r2SCAN with half a core hole gives an O atom (neighbours Ga at 1.95 Å (which has 5 O), In at 2.08 Å (5 O), In at 2.09 Å (6 O), Ga at 2.27 Å (5 O)) in amorphous In-Ga oxide (In:Ga = 1:5) (defect-free, quenched sample 1, 1 eV broadening, energy scale calibrated to ZnO's measured peak) (remark: not checked against measurements; a learned potential made the glass) a σ_peak (O K-edge absorption, 1st of 3 peaks) of 0.97 Mb, an O K-edge absorption cross section at the 2nd of 3 peaks of 1.00 Mb and a photoabsorption cross-section σ at the 3rd of 3 O K-edge peaks of 0.80 Mb.
harmonic transition-state theory on r2SCAN+rVV10//rev-vdW-DF2 predicts that the reaction SiCl4* → SiCl3* + Cl* on Si-terminated MnP-type RhSi(011) (axes b < a < c) precovered with 3.8 CH2CHCH2 per nm² (1.58 nm² cell) (remark: the same calculation in rev-vdW-DF2 missed its lab check on clean surfaces' barriers; the layer rearranges into a lower form than its reference; counts from the reactant's rearranged layer; the top may be too high, as its layer is in a higher form than the reactant's; the barrier may be too low, as DFT didn't follow the whole path; may be too fast, as any rise to the separated fragments isn't counted) has a log10(kf/s⁻¹) at 200 °C of -7.4, a log10(kf/s⁻¹) at 300 °C of -3.7 and a log10(kf/s⁻¹) at 400 °C of -1.1.
RPBE on r2SCAN geometries gives Rh on Ti's site in TiSi2 [Cmcm] (rich limits set by the pure elements or spontaneous vacancies, ignoring other compounds) (remark: not checked against measurements) a dissolution energy of Rh from bulk Rh (Ti-rich) of 1.47 eV and a dissolution energy of Rh from bulk Rh (Si-rich) of 0.09 eV.
RPBE//rev-vdW-DF2 predicts that Rh(CH2CHCH2)* + H* → Rh* + CH3CHCH2* on Rh(100) (remark: the saddle is only one stage's, and another may be higher; DFT didn't follow the whole path) has an ETS − EIS, with the reactants adsorbed separately as the initial state of 0.56 eV.
PBEsol on HSE06 geometries predicts that a niobium atom occupying a hafnium lattice site neighboring an aluminum atom occupying a hafnium lattice site in monoclinic hafnium dioxide [P21/c] (charge -1, spin 1/2, about C1 symmetry, nucleus: Nb with 7 O at 2.02 to 2.25 Å, part of the defect and with the most spin) has a site spin magnetisation (Voronoi-cell integration) of 0.665 electrons.
BEEF-vdW on rescaled rev-vdW-DF2 geometries gives near-surface S diffusion into the Si-terminated PtSi(011) slab (axes b < a < c, 1.3 S atoms/nm², from its most stable site on the surface to that up to 2.37 Å deep) (remark: not checked against measurements; the saddle leads to a state with a displaced host atom) an overall energy barrier without zero-point correction of 3.99 eV.
harmonic transition-state theory on optB88-vdW//rev-vdW-DF2 predicts that the reaction Ir(cod)(Cp)* → Ir(cyclo[CCH2CH2CHCHCH2CH2CH])(Cp)* + H* on Ir(111) precovered with 7.4 O per nm² (1.61 nm² cell, cod: 1,5-cyclooctadiene) (remark: the same calculation in rev-vdW-DF2 missed its lab check on clean surfaces' barriers; the barrier may be too high, as the path starts above the reactants' lowest state; any barrier to entering the layer is left out; may be too fast, as any rise to the separated fragments isn't counted) has a log10 γ (reaction probability per gas-phase collision with the surface, no blocking by the layer, 300 °C) of -2.3.
HSE06 on r2SCAN geometries predicts that an O atom (bonded to 1 In and 2 Ga; 2.76 Å from the defect) at interstitial H (charge -1; as H on metal; nearest metals Ga at 1.5 Å, Ga at 1.9 Å, Ga at 2.8 Å, In at 3.0 Å and Ga at 3.1 Å) in amorphous In-Ga oxide (In:Ga = 1:2) (remark: such values missed their lab check; a learned potential made the glass; usually not the lowest form at this charge) has a ¹⁷O QCC (C_Q) of 5.36 MHz.
r2SCAN on HSE06 geometries predicts that C on P's site next to P on In's site in zinc-blende InP [F-43m] (charge 0, spin 1/2, about Cs symmetry, nucleus: In with 4 P at 2.56 to 2.57 Å, 6.57 Å from the atom with the most spin) (remark: the isotropic part lacks core polarization; in a test radical the isotropic part was over 25% off the all-electron value) has a ¹¹⁵In isotropic hyperfine constant of 92.4 MHz and an anisotropic ¹¹⁵In hyperfine interaction constant b (A∥ = a + 2b) of 3.13 MHz.
r2SCAN gives an Si2=N• dangling bond near the Si3N4/polar GaN interfaces (3.3 Å into the amorphous Si3N4 from interface 1, the Ga face, (0001), of GaN against Si3N4, total charge 0, reaction: N• + H2 → N-H + H) (remark: one path at one site in one model; only H's modes are counted; not checked against measurements) a ΔZPE of the forward barrier for H of -0.112 eV, a ΔE_ZPE‡ (forward, D) of -0.079 eV, a zero-point energy correction to the reverse barrier for hydrogen of -0.087 eV, a ZPVE correction to the reverse reaction barrier with D of -0.061 eV, a ΔZPE of reaction for H of -0.026 eV and a difference in zero-point energy between products and reactants, with deuterium of -0.018 eV.
PBEsol predicts that substitutional Ti on the Al sublattice at the Σ9 (221)/[1-10] STGB in CsCl-type RuAl (area per solute atom of 0.80 nm²) (remark: not checked against measurements) has an E_seg,min (from a substitutional site in bulk RuAl, negative if bound) of 0.06 eV.
HSE06 gives a regular O atom (as a self-trapping site) near the interface of amorphous HfO2 on amorphous InGaZn4O7 (site in the amorphous HfO2 film, 3.7 Å off interface 1, CN = 2 (Hf)) (remark: one site in one model; shallow levels aren't counted) a preferred charge state for a Fermi level at the valence band top of amorphous InGaZn4O7 of 2 e and a most stable charge state when EF lies at the CBM of a-InGaZn4O7 of 0.00 e.
HSE06 on r2SCAN+rVV10 geometries gives rock salt ZnO with Na on 16.7% of the cation sites and In on 16.7% of the cation sites (stress-free, one quasi-random Zn32Na8In8O48 cell) (remark: not checked against measurements) a VBO vs. wurtzite phase, anion-site alignment of -0.54 eV and a CBM offset from the wurtzite phase with alignment at the anions of 0.55 eV.
B2GP-PLYP-D3(BJ)//ωB97X-D3(BJ) predicts that the gas-phase dissociative ionization e⁻ + NbF5(PMe3) → NbF4(PMe3)⁺ + F + 2 e⁻ (remark: not checked against measurements) has a thermodynamic energy threshold E_thr at 0 K of 11.98 eV.
HSE06 gives nitrogen on the oxygen site neighboring a boron atom occupying a silicon lattice site in disilicon dinitride oxide (Si2N2O) [Cmc21] (ground-state structure at each charge state q) (remark: the supercell may bias an open shell's anisotropy; not checked against measurements) a formation enthalpy change ΔHf of the defect (q = -1, EF = E_VBM) at -1.5% hydrostatic volumetric strain of -47 meV, a formation enthalpy change ΔHf of the defect (q = -1, EF = E_VBM) at +1.5% hydrostatic volumetric strain of 64 meV, a ΔE_form (-2% biaxial strain, (001) plane, q = -1, EF at VBM) of -12 meV, a ΔE_form (+2% biaxial strain, (001) plane, q = -1, EF at VBM) of 137 meV, a ΔEf (q = -1, EF = E_VBM) at -1% strain under uniaxial stress along [100] of 4 meV and a ΔEf (q = -1, EF = E_VBM) at +1% strain under uniaxial stress along [100] of -5 meV.
RPBE//r2SCAN+rVV10 predicts that the reaction OH(surface) + 1/2 Cl2(g) → Cl(surface) + 1/2 O2(g) + 1/2 H2(g) on Ge(100)-(2×1) with mixed OH/H termination (one OH and one H on every dimer, all OH on a common side of the row) in which 1.6 OH/nm² have been swapped for Cl (lateral cell area of 1.28 nm²) (remark: r2SCAN+rVV10 missed its lab check on metals) has an average ΔE of reaction over the coverage range from zero to the present coverage of 0.86 eV.
ωB97M-V/SMD//B3LYP-D4 predicts that Sc–O bond cleavage in ScF2(H2O)-OSc(OH)2(H2O) (a cluster model of Sc2O3) by HF in aqueous solution (extra explicit waters: 3, etchant: 1 M, path: new group binds to the metal first) (remark: this method missed its lab check; the metal has fewer neighbors than in many solids, so may react far more easily than its film; the metal may hold too few waters; ωB97M-V's barriers on metals are below measured ones; forms with a further bridge, which can be much lower, were left out) has a gas-phase electronic energy component of the Gibbs free energy of activation at 25 °C of 29.2 kJ mol⁻¹, a solvation part of ΔG_act (continuum model, T = 25 °C) of 20.6 kJ mol⁻¹, a zero-point energy contribution to the Gibbs free energy of activation at 25 °C of -3.8 kJ mol⁻¹ and a −TΔS‡ at 25 °C of 5.7 kJ mol⁻¹.
HSE06-D3(BJ)//r2SCAN+rVV10 predicts that the etch reaction LaCl3(s) + 3 Htfac(g) → La(tfac)3(g) + 3 HCl(g) (tfac = trifluoroacetylacetonate) of LaCl3 (bulk) [P63/m] (remark: only r2SCAN+rVV10 has a lab check's verdict) has an overall reaction energy, normalized per atom removed of 2.66 eV.
r2SCAN+rVV10 gives InMe3 adsorbed on GaN(0001), with H on three in four of the top Ga atoms (coverage 0.95 per nm², intact) (remark: the slab has an unscreened polarization field; at best metastable, as a reacted form is lower in r2SCAN+rVV10; a bond of the surface opens) a Bader net charge on the adsorbed molecule or its fragments of 0.18 e and a ΔE_vac on adsorption of -1.40 eV.
rev-vdW-DF2 gives the band of the symmetric N-H stretch of weakly hydrogen-bonded NH2 bonded to Hf and Si (mixed with the symmetric N-H stretch of weakly hydrogen-bonded NH2 bonded to Si; one mode per cell) at the reacting site after the step N-H* + HfCl4 → N-HfCl3* + HCl on amorphous Si3N4 surface carrying 4.3 × 10¹⁴ NH2/cm² and 4.3 × 10¹⁴ NH/cm² (lateral cell size 1.2 nm²) (remark: such values missed their lab check in r2SCAN+rVV10; one small patch, and a learned potential made the glass; the product may have lower forms) a harmonic vibrational frequency of 3350 cm⁻¹.
transition-state theory on rev-vdW-DF2//r2SCAN+rVV10 gives the reaction O-AlMe(OiPr)* + N2H4 → O-Al(OiPr)(NHNH2)* + CH4 (co-reactant's ligand exchange; following O-H* + AlMe2(OiPr) → O-AlMe(OiPr)* + CH4; the grafted Al is bonded to one O and one OH of the surface) on low-cristobalite SiO2(101) carrying 4.9 single (Q³) SiOH groups per 100 Å² (periodic cell with a 1.63 nm² cross section) (remark: r2SCAN+rVV10 missed its lab check on barriers) a log10(kf/s⁻¹) at 300 °C starting from the adsorbed pre-reaction complex of 1.1 and a log10(kf/s⁻¹) at 400 °C starting from the adsorbed pre-reaction complex of 2.8.
r2SCAN+rVV10 predicts that the band of the Si-O stretch of OH bonded to Si (mixed with the bend of OH bonded to Si; motion of the slab's own bonds; one mode per cell) at the reacting site after the step H2O(g) → OH* + H* (at two bonded surface atoms (bare Si and bare Si)) on otherwise hydrogen-terminated Si(110) surface (lateral cell size 1.3 nm²) (remark: the product may have lower forms) has a mean bond length ⟨r⟩ of the stretching bonds of 1.662 Å, a longitudinal interatomic force constant (Cartesian IFC) of the bond of 23.7 eV/Å² and a portion of the band attributable to the stated motion of 65 %.
PBEsol on HSE06 geometries gives Ca on Zr's site next to Cl on O's site in monoclinic ZrO2 [P21/c] (charge -2, spin 1/2, on the O site with 3 Zr at a mean 2.09 Å, about C1 symmetry, nucleus: Ca with 6 O at 2.21 to 2.45 Å and 1 Cl at 2.66 Å, part of the defect, 3.63 Å from the atom with the most spin) (remark: the isotropic part lacks core polarization) a ⁴³Ca Fermi-contact hyperfine constant of 0.16 MHz and an anisotropic ⁴³Ca hyperfine constant b (A∥ = a + 2b) of 0.05 MHz.
HSE06 on r2SCAN geometries gives an In atom (bonded to 4 O; to 5 O without the defect; 2.50 Å from the defect) at an O vacancy (charge +2; the missing O was bonded to 3 In; nearest metals In at 1.8 Å, In at 2.4 Å, In at 2.5 Å, In at 3.2 Å and In at 3.3 Å) in amorphous InGaZnO_x (In/Ga/Zn molar ratio 10/1/1) (remark: such values missed their lab check, which had only other elements; a learned potential made the glass) a ¹¹⁵In quadrupolar coupling constant C_Q of -335 MHz.
B3LYP-D4/C-PCM gives the third transition state for Si–O bond cleavage in Si(OH)3-OSi(OH)2F (SiO2 cluster model) by H3PO4 in water (3 further explicit waters, etchant at 1 mol/L, associative path; at this point: Si-O breaks and H transfer) a length of the Si–O bond to the leaving group of 1.901 Å and an imaginary-mode frequency νi (magnitude) of 277 cm⁻¹.
B3LYP-D4/C-PCM with no outer waters predicts that [Ce(C5H7O2)(H2O)6]³⁺ dissolved in water (square antiprismatic, singlet, ligand bound by 2 carbonyl O; ligand, in any protonation state: acetylacetonate) has an O–H bond length for the most positively charged H of 0.972 Å, a vibrational ZPE of 669.7 kJ mol⁻¹ and a ligancy of Ce of 8.
PBEsol on r2SCAN geometries gives In migration by the vacancy mechanism in Mo3Al [Pm-3n] (on Mo's site, paired with a vacancy of Mo, rich limits set by the pure elements or spontaneous vacancies, ignoring other compounds) (remark: the same calculation in r2SCAN missed its lab check; an upper bound; diffusion in real samples may be far faster) a Mo-rich activation energy for diffusion via equilibrium vacancies of 5.81 eV and an Al-rich activation energy for diffusion via equilibrium vacancies of 5.49 eV.
HSE06 gives interstitial fluorine near the Si(001)/SiO2 interface (model 2) (1.3 Å into the Si from interface 1, bonded to 2 Si at charge +1, bonded to 1 Si at charge -1) (remark: one site in one model; a metastable level; includes a wider rearrangement of the stack; the defect moves or rebonds away from this site; this method missed its lab check) a thermodynamic charge-state transition energy (+1/0) from the top of the silicon valence band of 0.68 eV, a (+1/0) charge transition level below the CBM of Si of 0.45 eV, a thermodynamic transition level ε(+1/0) relative to the valence band maximum of amorphous SiO2 of 4.44 eV and a (+1/0) charge transition level below the CBM of amorphous SiO2 of 3.03 eV.
DD-r2SCAN + one-dimensional multiphonon theory with HSE06 coupling predicts that oxygen in an interstitial position neighboring silicon on the carbon site in 4H-silicon carbide (at the k site of C, total magnetic moment 1 μ_B for q = +1 and 0 μ_B for q = 0) (remark: one charge is never the lowest (negative U); other routes probably dominate; such values missed their lab check badly, and real capture can be far faster) has an electron capture cross section by direct multiphonon emission at room temperature for the defect in charge state +1 of 1.1e-19 cm².
r2SCAN gives an O atom (bonded to 2 In and 1 Ga; 2.74 Å from the defect) at interstitial H (charge -1; as H on metal; nearest metals Zn at 1.7 Å, Zn at 1.7 Å, In at 3.2 Å, In at 3.2 Å and Zn at 3.5 Å) in amorphous InGaZnO_x (In/Ga/Zn molar ratio 2/1/2) (remark: not checked against measurements; a learned potential made the glass; usually not the lowest form at this charge; without the cell's charged background, about 0.2 eV higher per unit of positive charge; with the core hole its sign may differ) an initial-state ΔBE(O 1s) vs. the O mean in the defect-free film of 0.06 eV and an O 1s binding energy shift in the initial-state approximation, relative to the same atom without the defect of -0.01 eV.
r2SCAN with semicore states gives an O atom (bonded to 2 In and 1 Ga at 1.85 to 2.25 Å) in amorphous In-Ga oxide (In:Ga = 3:1) (defect-free, quenched sample 8) (remark: such values missed their lab check; a learned potential made the glass) a ¹⁷O QCC (C_Q) of -3.02 MHz.
r2SCAN predicts that an O atom (bonded to 1 In and 3 Zn; 2.79 Å from the defect) at interstitial H (charge +1; as a hydroxyl; nearest metals Zn at 2.3 Å, Zn at 2.5 Å, In at 2.6 Å, In at 2.9 Å and Zn at 2.9 Å) in amorphous In-Zn oxide (In:Zn = 1:3) (remark: such values missed their lab check; a learned potential made the glass; includes a lasting rearrangement of the glass) has a ¹⁷O QCC (C_Q) of 2.26 MHz and an electric field gradient asymmetry parameter of 0.53.